First-principles data

formula  space group  system  method  remark  quadrupole coupling eQVzz/h of ²⁷Al [MHz]  field-gradient asymmetry η  net spin on the atom (in its Voronoi cell) [electrons]  net s spin on the atom (in its PAW sphere) [electrons]  net p spin on the atom (in its PAW sphere) [electrons]  net d spin on the atom (in its PAW sphere) [electrons]
aluminum nitride  -  H_i-Va_N pair, charge -1, spin 1/2, about C1 symmetry, nucleus: Al with 3 N at 1.90 to 1.94 Å, 3.07 Å from the atom with the most spin  hybrid DFT (HSE06)  -  3.87  0.62  0.162  0.021  0.032  0.008
theta-Al2O3  C2/m  vacancy of Al, charge +2, spin 3/2, on the Al site with 4 O at a mean 1.77 Å, about C1 symmetry, nucleus: Al with 6 O at 1.85 to 2.00 Å, 1.9 Å from the atom with the most spin, mean of 2 alike  hybrid DFT (HSE06)  a lower, rearranged state exists; the state is in doubt; the ground state is unsure  3.59  0.49  -0.005  -0.003  -0.005  -0.001